Calculations on RbCsAg3AuAs2 (Cm) with DFT (PBEsol) (remark: doubtful) yield an average high-frequency dielectric constant of 10.67 and a long-wavelength refractive index n$_∞$ averaged over polarisation directions of 3.266.